Simulation summary

indium aluminum antimonide InAlSb2 (P-4m2) by derived from a search for surface states (r²SCAN+rVV10) (remark: may differ on a face or cut of like energy) -> semilocal Eg(surface)/Eg(bulk) 74 %
SnB4O7 (Pmn21) by derived from a search for surface states (r²SCAN) -> semilocal Eg(surface)/Eg(bulk) 69 %
Mg4Te3S (I-42m) by derived from a search for surface states (r²SCAN+rVV10) (remark: may differ on a face or cut of like energy) -> semilocal Eg(surface)/Eg(bulk) 93 %
tetragonal thallium indium ditelluride by derived from a search for surface states (r²SCAN+rVV10) (remark: may differ on a face or cut of like energy) -> semilocal Eg(surface)/Eg(bulk) 100 %